Computed values

Calculations on HfBr₄ adsorbed on dehydrated a-SiO₂ with strained, exposed Si sites and a free OH density of 1.4 nm⁻² (molecularly adsorbed at 0.69 per nm²) with r²SCAN+rVV10 (remark: one small patch, and a learned potential made the glass; the surface is metastable, as it has a lower form; at best metastable, as a reacted form is lower in r2SCAN+rVV10) yield a deformation energy of the surface of 0.16 eV, a deformation energy of the adsorbate of 0.48 eV, an interaction energy of the deformed adsorbate and surface of -1.84 eV, a nonlocal dispersion term of the adsorption energy of -0.50 eV, a zero-point energy change on adsorption of 0.01 eV and a highest harmonic wavenumber of the adsorbate of 273 cm-1.

With r²SCAN+rVV10, we obtain for a free-standing (110) film of 13 cation layers cut from anatase (I41/amd) TiO2 (bare) (remark: not checked against measurements) an effective coordination number in cation layer 1 (counted from the surface, mean of both faces) of 4.0, an effective coordination number in cation layer 2 (counted from the surface, mean of both faces) of 5.45, an effective coordination number in cation layer 3 (counted from the surface, mean of both faces) of 5.9, an effective coordination number in cation layer 4 (counted from the surface, mean of both faces) of 5.9, an effective coordination number in cation layer 5 (counted from the surface, mean of both faces) of 5.9 and an effective coordination number in cation layer 6 (counted from the surface, mean of both faces) of 6.0.

With HISS, we obtain for an interstitial H atom near the interface of a HfO₂ layer on Si(001) (0.3 Å into the Si from interface 1, the upper (001) face of Si against HfO2, bonded to 1 O at charge +1, bonded to 2 Hf at charge -1) (remark: one site in one model; one charge is only metastable; its depth differs with its charge; the same calculation in HSE06 missed its lab check) a transition level above valence band of Si (+1/-1) of 1.67 eV.

With r2SCAN, we obtain for the point defect Oᵢ in titanium disilicide (space group Fddd) (competing low-energy geometry, O–Si coordination number 2, d(O–nearest ideal Si site) = 1.26 Å) (remark: not checked against measurements) a relative energy (above r2SCAN's most stable site, which has O next to 2 Si and 1 Ti; without zero-point energy) of 0.04 eV.

Calculations on the reaction VOCl₂(g) → VCl₂(g) + O(g) with B2GP-PLYP-D3(BJ)//ωB97X-D3(BJ) (remark: not checked against measurements) yield a bond dissociation energy at 0 K of 6.16 eV.

Calculations on the recoil ejection of As from the surface of clean GaAs(110) surface (kick 25° from the outward normal at a random open azimuth to the As atom, which has 3 As-Ga bonds to the surface and is outermost, 1.35 nm² cell at 0 K) with PBEsol on r²SCAN geometries (remark: not checked against measurements) yield a frozen-atom removal energy (to take neutral As far away with every atom frozen) of 5.91 eV.

With PBEsol on r²SCAN+rVV10 geometries, we obtain for a gallium vacancy located in the (213̄0) 180° domain wall of wurtzite-structure GaN (IDB* wall with one kink per 2.5 unit cells, moving by kink propagation, q = -3, wall area per defect 87 Å²) (remark: not checked against measurements) a barrier for the same area of wall without the defect of 1.095 eV.

Calculations on 2L ZrSe₂ (antiparallel, AbC CbA) (+2% in-plane biaxial strain, sites labeled bottom to top, uppercase for anions and lowercase for cations) with rev-vdW-DF2 (remark: not checked against measurements; sensitive to the choice of valence shells) yield an energy relative to AbC AcB stacking of 69.09 meV per unit cell and an interlayer spacing between the facing atomic planes of 3.579 Å.

Calculations on the (V(O) + V(Y)) complex in cubic yttrium oxide (Y site (6 × O, 2.25–2.33 Å), q = -1) with r2SCAN (remark: such values missed their lab check) yield an initial-state O 1s binding-energy shift from the perfect crystal (one atom 2.6 Å from the defect's centre, the lower in value of 2 sorts there) of -0.96 eV, an initial-state O 1s binding-energy shift from the perfect crystal (one atom 2.6 Å from the defect's centre, the higher in value of 2 sorts there) of -0.66 eV, an initial-state O 1s binding-energy shift from the perfect crystal (one atom 3.0 Å from the defect's centre) of -1.06 eV, an initial-state O 1s binding-energy shift from the perfect crystal (one atom 3.2 Å from the defect's centre) of -1.12 eV, an initial-state O 1s binding-energy shift from the perfect crystal (one atom 3.5 Å from the defect's centre) of 0.21 eV and an initial-state O 1s binding-energy shift from the perfect crystal (one atom 3.7 Å from the defect's centre, the 3rd highest in value of 3 sorts there) of -1.02 eV.

With r2SCAN, we obtain for an unsupported 1.27-nm-thick nanosheet with (101̄0) faces, made of tantalum nitride (space group P6̄m2) (asymmetric slab of 10 atomic layers, Ta-terminated top surface, T = 300 K, transport along [0001]) (remark: not checked against measurements; a slightly lower magnetic state may exist) a ballistic conductance per width of 5.85 G₀/nm, a ballistic conductance per cross-sectional area of 0.356 ×10¹⁵ S/m², a ratio to the bulk's ballistic conductance per area of 15.1 and a ratio to the bulk's conductivity (at the same constant relaxation time) of 13.9.

With r²SCAN+rVV10, we obtain for the reaction MoO2Cl2 → MoO2Cl* + Cl* (dissociative adsorption) on O(2×2)/Ru(0001) (θ = 0.25 ML, hcp hollow) (A = 1.01 nm² per surface cell) (remark: not checked against measurements; the path was followed in a higher electronic state) an adsorption energy before reaction (negative if bound) of -2.50 eV.

Calculations on dicarbonyl(cyclopentadienyl)(ethyl)ruthenium adsorbed on Cu₂O(100) with 5.6 bridging OH per 100 Å² (model for the native oxide on copper) (A = 1.43 nm² per cell) with transition-state theory on rev-vdW-DF2//r²SCAN+rVV10 (remark: not checked against measurements) yield a Arrhenius activation energy of molecular desorption (250 °C) of 0.54 eV, a log10 of the rate constant of molecular desorption in s⁻¹ (150 °C) of 11.2 and a log10 of the rate constant of molecular desorption in s⁻¹ (250 °C) of 12.5.

Calculations on an In atom (bonded to 5 O at 2.10 to 2.27 Å) in amorphous In-Ga-Zn-O (In:Ga:Zn = 4:2:3) (quenched structure 1, no defects) with r²SCAN with semicore states (remark: such values missed their lab check, which had only other elements; a learned potential made the glass) yield a quadrupole coupling C_Q of ¹¹⁵In of -171 MHz.

With scalar-relativistic LDA, we obtain for a free pair of neutral germanium and palladium atoms (CM-frame energies, classical scattering off the repulsive wall of the lowest electronic state found) (remark: not checked against measurements) a momentum-transfer cross section (at 100 eV) of 4.31 Å², a momentum-transfer cross section (at 300 eV) of 2.81 Å², a momentum-transfer cross section (at 1000 eV) of 1.53 Å² and a momentum-transfer cross section (at 3000 eV) of 0.816 Å².

With harmonic transition-state theory on rev-vdW-DF2, we obtain for CH₃CH₂CH₂CH₂(ads) → CH₃CH₂CH₂CH(ads) + H(ads) on Al-terminated Al₃Ti(110) (remark: this method missed its lab check on barriers) a log10 of the forward rate constant in s⁻¹ (200 °C) of 3.3, a log10 of the forward rate constant in s⁻¹ (300 °C) of 4.9, a log10 of the forward rate constant in s⁻¹ (400 °C) of 6.1 and a log10 of the backward rate constant in s⁻¹ (300 °C, per site at unit coverages) of 6.4.

Calculations on isolated sodium adatom on an unsupported 2H-MoSe₂ monolayer with dielectric-dependent range-separated hybrid r²SCAN (remark: depends on the cell's size; such values missed their lab check) yield a transition level above valence band (+1/0) of 1.75 eV, a transition level below conduction band (+1/0) of 0.69 eV and a transition level relative to the vacuum level (+1/0) of -4.24 eV.